According to LAK on r²SCAN geometries, an O atom (bonded to 1 Ga and 2 Zn; 3.88 Å from the defect) at interstitial H (charge -1; as a hydroxyl; nearest metals Zn at 2.6 Å, Zn at 2.6 Å, Zn at 2.6 Å, Zn at 2.7 Å and Zn at 2.7 Å) in amorphous Ga-Zn oxide (Ga:Zn = 2:1) (remark: such values missed their lab check; a learned potential made the glass; metals trap two of the electrons, and in HSE06 such forms are almost never as stable as charge +1; includes a lasting rearrangement of the glass) has a ¹⁷O C_Q of 5.09 MHz.
At the ωB97X-D3(BJ) level, gaseous TiF4(NH3)⁻ (doublet, anion of: amminetetrafluorotitanium) shows a maximum Hirshfeld spin population on a single F atom of 0.03 and a Hirshfeld spin population of the ammine ligand of 0.02.
According to r²SCAN+rVV10, the reaction BCl3(g) + H* → BCl2* + HCl(g) (exchange with a surface group; the two bonds swap partners) at a surface Ge atom on H-passivated Ge(111) (periodic surface cell, 1.25 nm²) (remark: not checked against measurements) has an Ea (relative to the adsorbed state) of 1.33 eV, an apparent barrier referenced to separated reactants of 1.13 eV, a reverse activation energy from the adsorbed products of 0.74 eV and an overall kinetic barrier for reaction and desorption (largest cumulative climb between any state and a later one) of 1.33 eV.
At the PBEsol on r²SCAN+rVV10 geometries level, a freestanding (011)-oriented Hf₀.₅Zr₀.₅O₂ thin film 8 cation layers thick, cut from the ferroelectric orthorhombic Pca2_1 phase (each surface loses 1 O per 37 Å² cell and gains 2 Cl per atom lost, polar direction c, Hf and Zr ordered in alternate layers, face polarities refer to the film as cut) (remark: not checked against measurements; the film left that phase as it relaxed, and what it became depends on the search) shows a surface excess energy per unit area, averaged over the top and bottom surfaces and referenced to the crystal and free HCl and H₂O at 0 K of 0.659 J/m2, a relative energy ΔE with the bulk m-phase (P21/c) and isolated HCl and H₂O at 0 K as reference states of 247.9 meV per cation and a vacuum level difference between the polar faces (positive minus negative) of -0.06 eV.
According to PBE0-D3(BJ)//ωB97X-D3(BJ), the gas-phase dissociative ionization e⁻ + GeH(OMe) → Ge(OMe)⁺ + H + 2 e⁻ (remark: not checked against measurements) has a thermochemical onset at 0 K of 9.33 eV.
According to PBEsol, perovskite-type SrTiO₃ in which zirconium replaces 2 of the titanium atoms in 8 formula units (one quasi-random cell, stress-free, space group Cc, pseudocubic axes a ≤ b ≤ c, single domain at 0 K and fixed strain) (remark: the same calculation in r2SCAN+rVV10 missed its lab check; a very soft mode makes the permittivity uncertain along one axis; functionals disagree over twofold along one direction; the cell is polar, so this may be a frozen ferroelectric's response; omits the quantum motion that keeps real SrTiO3 non-polar) has a smallest principal static dielectric constant εs,min of 49.0, a second-largest principal static dielectric constant of 111 and a static dielectric constant κ along the highest-permittivity principal axis of 188.
At the rev-vdW-DF2 level, WSSe on WSe₂ (bilayer, AbA CbC, Se-W-S bottom to top) (stacking sequence read from the bottom up, capital letters denote anions, lattice-matched by strain) (remark: not checked against measurements) shows a VB edge position relative to E_vac on the upper side of -5.907 eV and an EC − E_vac,top of -4.521 eV.
According to ωB97M-V/SMD//B3LYP-D4, the aqueous reaction of H₃PO₄ with SiF₃–NH₂ (a molecular model of silicon nitride) to cleave the Si–N linkage (3 additional explicit H₂O, etchant at 1 mol L⁻¹, associative reaction path) (remark: this method missed its lab check; in ωB97M-V/SMD it lies below a neighboring minimum, so is no barrier from that side) has a free energy of the hydrogen-transfer transition state TS2 with respect to the isolated reactants at 25 °C of 16.8 kJ mol⁻¹.
According to HSE06, Li/Ta co-substituted wurtzite GaN with cation-site fractions of 8.33% Li and 8.33% Ta (single-domain, fully relaxed Ga₄₀Li₄Ta₄N₄₈ supercell, one special quasi-random structure) (remark: not checked against measurements) has a C11 of 310 GPa, a C12 of 125 GPa, a C13 of 91 GPa, a C33 of 285 GPa and a C44 of 86 GPa.
At the r²SCAN+rVV10 with HSE06 band edges level, Hf on Mo's site in 2H-MoSe2 (space group P63/mmc) (with the pure elements as reservoirs) (remark: not checked against measurements) shows an E_form (EF at midgap) of -1.11 eV and an equilibrium charge state for a mid-gap Fermi level of -1 e.
According to rev-vdW-DF2, H₂ on Cl/Ru(0001) at an Cl precoverage of 6.9 atoms/nm² (cell cross-section 1.02 nm^2) has a Bader net charge Q_ads of 0.00 e, a ΔWF on adsorption of -0.01 eV and a highest adsorbate normal-mode frequency (harmonic approximation) of 4285 1/cm.
At the r²SCAN+rVV10//rev-vdW-DF2 level, the surface reaction SiF* + H* → HF* + Si* on the Rh(211) surface (remark: the same calculation in rev-vdW-DF2 missed its lab check; the slab's lower magnetic state isn't used) shows an Ea relative to separately adsorbed reactants of 2.13 eV.
According to HSE06 on r²SCAN geometries, an O atom (bonded to 2 In and 1 Ga; 2.70 Å from the defect) at an O vacancy holding two H (charge +2; as one H on metal and a hydroxyl; the missing O was bonded to 1 In and 2 Ga; nearest metals Ga at 1.8 Å, In at 2.1 Å, Ga at 2.2 Å, In at 3.3 Å and Ga at 3.6 Å) in amorphous In-Ga oxide (In:Ga = 1:2) (remark: such values missed their lab check; a learned potential made the glass; the structure isn't a minimum in HSE06) has a ¹⁷O C_Q of 5.02 MHz.
According to r²SCAN+rVV10, a surface Zn atom (bonded to 3 O, and to O of the adsorbate; 1.7 Å below the adsorbate-free surface's top heavy atom) beside intact adsorbed HCOOH on clean a-InGaZnO₄ slab (at a coverage of 0.86/nm²) (remark: one small patch, and a learned potential made the glass; at best metastable, as a reacted form is lower) has a smallest bond length d(Zn–O) of 1.93 Å, a maximum Zn–O bond length of 1.98 Å and a surface–adsorbate Zn–O bond length of 2.01 Å.
At the optB88-vdW//r²SCAN+rVV10 level, the reaction Hf(NMe2)4 → C8H23HfN4* + H* (by C-H scission; Hf(NMe2)4 = tetrakis(dimethylamido)hafnium) at a full inhibitor layer of benzenethiol (bound by PhSH → C6H5S* + ½ H2; 5.4 per nm²), less one molecule per cell, on bare copper(111) (simulation cell cross-section 1.48 nm²) (remark: not checked against measurements; a higher saddle may lie on the way; a surface atom is drawn up, over an unknown barrier; an unconfirmed saddle; the inhibitors move aside, over an unknown barrier) shows a transition-state energy referenced to the reactants at infinite separation of 1.92 eV and an activation energy Ea referenced to the adsorbed state of 2.75 eV.
According to CCSD(T)//PBE0-D3(BJ), the gas-phase reaction InH2Ph → InH + C6H6 (remark: not checked against measurements) has a reaction enthalpy at 298 K of -20.6 kJ mol⁻¹.
At the RPBE on r²SCAN+rVV10 geometries level, Hf single atom on divacancy-defective freestanding h-BN monolayer (remark: the same calculation in r2SCAN+rVV10 missed its lab check) shows a binding strength at the deepest site, measured from the isolated atom (positive if bound) of 8.45 eV, an ETS − E_free atom for penetration through the sheet of -7.23 eV, a ΔE at the most stable site, relative to an adatom on the defect-free sheet of -8.33 eV and a transition-state energy of through-layer migration, adatom on the pristine layer as reference of -7.10 eV.
According to r²SCAN-D4//PBE0-D3(BJ), the gas-phase reaction Sn(NEt2)4 + NH3 → Sn(NH2)(NEt2)3 + HNEt2 (remark: not checked against measurements; the barrier from the reactants' complex may be much higher) has an enthalpy of activation at 298 K (one step, relative to separated reactants) of 22.5 kJ mol⁻¹.
At the r2SCAN level, an In atom (neighbours O at 2.13, 2.19, 2.22, 2.22, 2.39 and 2.53 Å; nearest metal Zn at 2.92 Å; 4.74 Å from the defect) at interstitial H (charge 0; as H on metal; nearest metals Zn at 1.7 Å, Ga at 2.0 Å, In at 2.9 Å, In at 3.0 Å and Ga at 3.2 Å) in amorphous In-Ga-Zn oxide (In:Ga:Zn = 2:1:2) (remark: a learned potential made the glass; the structure isn't a minimum in HSE06; this form is never the stable one in HSE06) shows a s-orbital spin population in the atom's PAW sphere of -0.001 electrons, a p spin population ρp inside the atom's PAW sphere of 0.000 electrons and a d spin density integrated over the atom's PAW sphere of 0.001 electrons.
At the PBEsol level, yttrium-doped wurtzite Al₀.₆₇Sc₀.₃₃N (4.17% of cation sites) (single-domain, fully relaxed Al₃₀Sc₁₆Y₂N₄₈ supercell, one special quasi-random structure) (remark: not checked against measurements) shows an e33 of 2.82 C/m², an e31 of -0.79 C/m², an e15 of -0.25 C/m² and a thin-film piezoelectric stress constant e31,f (clamped) of -2.94 C/m².
At the rev-vdW-DF2//r²SCAN+rVV10 level, the reaction [CH3O3S]* + Mo(CO)6 → [CH3O3S]Mo(CO)5* + CO at a full inhibitor layer of methanesulfonic acid (bound by MeSO3H → CH3SO3* + ½ H2; 5.9 per nm²), less one molecule per cell, on bare molybdenum(110) (simulation cell cross-section 1.54 nm²) (remark: not checked against measurements; the reference layer relaxed to a lower form) shows a transition-state energy referenced to the reactants at infinite separation of 0.83 eV, an activation energy Ea referenced to the adsorbed state of 1.22 eV, an energy of the adsorbed products relative to the separated reactants of 0.42 eV and an E(separated products) − E(separated reactants) of 0.56 eV.
According to r2SCAN, molybdenum atom replacing ruthenium at the Σ3 [11̄0](112) symmetric tilt grain boundary in RuAl of CsCl type (solute concentration at the boundary of 1 atom/0.87 nm²) (remark: not checked against measurements; the host has moments that may be an artifact) has a Rice-Wang ΔW_sep per solute, most favorable free-surface site on either side of the fracture (< 0 embrittling) of -0.71 eV, a solute-induced change in work of separation, with the solute at its most stable site on either fracture surface of -0.13 J/m2 and a surface segregation energy from a substitutional site in bulk RuAl, solute at its most stable site on either fracture surface (negative if bound) of -1.40 eV.
According to transition-state theory with Eckart tunneling on PBE0-D3(BJ)//ωB97X-D3(BJ), the addition reaction MoO₂F₂ + HCl → MoO(OH)ClF₂ in the gas phase (remark: not checked against measurements; part of the path wasn't followed, so the barrier may be higher; may be far slower at low pressure) has a log10 of the high-pressure-limit rate constant (cm³ molecule⁻¹ s⁻¹) at 100 °C of -19.6, a log10 of the high-pressure-limit rate constant (cm³ molecule⁻¹ s⁻¹) at 200 °C of -18.3, a log10 of the high-pressure-limit rate constant (cm³ molecule⁻¹ s⁻¹) at 300 °C of -17.4 and a log10 of the high-pressure-limit rate constant (cm³ molecule⁻¹ s⁻¹) at 400 °C of -16.7.
At the r²SCAN+rVV10 level, a shorted metal-ferroelectric-metal structure of Pca2_1 Hf₀.₅Zr₀.₅O₂(111) with Co(0001) as top and bottom electrodes (6 cation planes thick, ordered alloy, hcp Co strained to fit the film, abrupt single-domain model, polarization counted from cubic fluorite, at the interface that the polarization points away from) (remark: not checked against measurements) shows a Hf(film)–Co(electrode) contacts per unit interface area of 13.3 per nm², a shortest Hf(film)–Co(electrode) distance of 2.92 Å and an average length of interfacial contacts between Hf atoms of the film and Co atoms of the electrode of 3.20 Å.
According to r²SCAN+rVV10, HfO₂ with the monoclinic P21/c structure and dual cation substitution by Al (6.25%) and Nb (6.25%) (coherent with the (001) plane of the polar phase at +2% biaxial strain, in its own most stable orientation, one SQS supercell (Hf₂₈Al₂Nb₂O₆₄)) (remark: not checked against measurements) has a shortest lattice parameter of the pseudocubic cell of 5.076 Å, an intermediate pseudocubic lattice parameter of 5.079 Å and a maximum pseudocubic lattice parameter of 5.339 Å.
At the transition-state theory on rev-vdW-DF2//r²SCAN+rVV10 level, the reaction [CH3O3S]* + MoO2Cl2 → Cl* + [CH3O3S]MoO2Cl at a full inhibitor layer of methanesulfonic acid (bound by MeSO3H + OH* → CH3SO3* + H2O; 3.4 per nm²) on a-SiO₂ with a surface OH coverage of 4.1 per nm² (1.45 nm² slab cell, gas phase at 10 Pa) (remark: not checked against measurements; an unconfirmed saddle; one patch of a glass that a learned potential made; the slab has a lower form; with estimated vibrations) shows an Arrhenius activation energy of the reaction from the adsorbed state at 400 °C of 1.55 eV, a log10 k_fwd (k_fwd in s⁻¹, adsorbed reactant) at 400 °C of 0.7, a log10 of the rate constant of the reverse reaction in s⁻¹ at 400 °C of 6.1 and a log10 of the fraction of impinging molecules that react at 400 °C of -13.4.
According to ωB97M-V//ωB97X-D3(BJ), the gas-phase fragmentation of SnH₂(CO)⁺ to H⁺ and neutral SnH(CO) (remark: not checked against measurements) has a ΔE of dissociation at 0 K of 7.89 eV.
At the r²SCAN+rVV10//rev-vdW-DF2 level, Al(CH3)Cl2 adsorbed on Al-terminated Al3Ta(110) (remark: the same calculation in rev-vdW-DF2 missed its lab check) shows an adsorption energy (negative values indicate binding) of -2.15 eV and an E_form using solid Al and CH₄, HCl and H₂ gases as references of -3.69 eV.
According to PBEsol on r²SCAN+rVV10 geometries, Si in place of Hf paired with a vacancy of O at the 180° domain wall on (010) in polar orthorhombic (Pca21) Hf0.5Zr0.5O2 (with the tetragonal pattern reversed and the polar layers in register, which is locally Pbca, cations ordered in planes that alternate along c, charge 0, defect at (0, 0, 0) and (0.25, -0.25, 0.25) of the non-polar parent's cell, 3-fold O site, one defect per 53 Å² of wall, wall moving with oxygen crossing the cation plane) (remark: not checked against measurements; the defect partly reverses its neighbours; a lower path may be missing; an upper bound) has an activation energy for the domain wall to step through the defect (easier direction) of 0.385 eV, an Eb (wall step through the defect, harder direction) of 0.718 eV, an overall barrier to wall passage through the defect, lower-barrier direction of 1.474 eV and a maximum cumulative energy rise as the domain wall passes the defect, harder direction of 1.474 eV.
At the r²SCAN+rVV10 level, tricarbonyl(2,3-dimethylbutadiene)ruthenium adsorbed on Si(100)-(2×1), with one Cl on each dimer atom (intact molecule, surface coverage 0.85 nm^-2) (remark: not checked against measurements) shows an E_ads (negative for stable adsorption) of -0.53 eV.
At the rev-vdW-DF2 level, CH₃NH* → CH₃N* + H* on Al/Ir-terminated IrAl(110) (remark: this method missed its lab check) shows an intrinsic activation energy of the surface step, from the adsorbed reactant of 0.86 eV.
At the scalar-relativistic Hartree-Fock level, a free pair of neutral potassium and rhenium atoms (lowest electronic state found, relative to the separated-atom limit) (remark: not checked against measurements; lacks spin-orbit coupling, which matters here) shows an energy relative to the separated atoms at R = 1 Å of 150.7 eV, an energy relative to the separated atoms at R = 1.1 Å of 99.11 eV, an energy relative to the separated atoms at R = 1.2 Å of 67.22 eV, an energy relative to the separated atoms at R = 1.3 Å of 46.76 eV, an energy relative to the separated atoms at R = 1.4 Å of 32.87 eV and an energy relative to the separated atoms at R = 1.5 Å of 23.43 eV.